Calculated properties

GaAl2BSb4 (Amm2) by DFT-PBEsol (remark: without LO-TO splitting) => maximum zone-center phonon frequency (no LO-TO splitting) 484 cm^-1
ZrLiNaF₆ (P312, trigonal) by r2SCAN+rVV10 => mean atomic volume 12.9 Å³ per atom